[PBEsol on HSE06 geometries] Si-I, boron interstitial defect (B_{i}), charge 0, spin 1/2, about Cs symmetry, nucleus: Si with 4 Si at 2.32 to 2.38 Å, 4.58 Å from the atom with the most spin (remark: this charge is never the stable one; rough, as it's sensitive to the k-mesh; the isotropic part lacks core polarization): ²⁹Si isotropic hf coupling (Axx + Ayy + Azz)/3 = -2.03 MHz, anisotropic HF interaction constant b for ²⁹Si (defined by A∥ = a + 2b) = -2.89 MHz
[DD-PBE0 on HSE06 geometries] β-Si3N4 in P63/m, O on N's site, charge -2, spin 1/2, on the N site with 3 Si at a mean 1.74 Å, about C1 symmetry, nucleus: Si with 1 O at 1.68 Å and 3 N at 1.79 to 1.83 Å, 2.92 Å from the atom with the most spin (remark: this charge is never the stable one; the isotropic part lacks core polarization): ²⁹Si isotropic hf coupling (Axx + Ayy + Azz)/3 = -308 MHz, anisotropic HF interaction constant b for ²⁹Si (defined by A∥ = a + 2b) = -17.9 MHz